DFT results

## Pt3Ge4 (R-3m), interstitial C
DFT (r2SCAN) results
volume occupied by a single inserted C atom: 13.9 Å^3
change in the cell's net magnetic moment due to a single carbon interstitial: 0.00 Bohr magnetons

## Sr8Zr7WO24 (P-1)
r2SCAN0 results
average volume per atom: 13.6 A^3/atom

## YIn3Al8Sb12 (P1), (001) surface
DFT (r2SCAN) results
γ_surf: 0.64 J/m^2

## Al32N (P-43m), NSP calculation
DFT (r2SCAN) results
crystal density: 2.81 g/cc
E_coh per atom: 3.66 eV/atom
density of states at the Fermi level: 0.333 per eV per atom

## Bi3GaO6 (Cmc21)
r2SCANh results
magnetic moment: 0.00 μ_B/atom

## BaYCuS3 (Cmcm)
DFT (r2SCAN) results
modulus of rigidity: 31 GPa
Young's modulus E: 79 GPa

## Zr6MnBi2 (P-62m), (11-21) surface
DFT (r2SCAN) results
γ_surf: 1.44 J/m^2

## ZrTi2Ge (Cmcm)
r2SCAN+rVV10 results
modulus of rigidity: 74 GPa
Young's modulus E: 186 GPa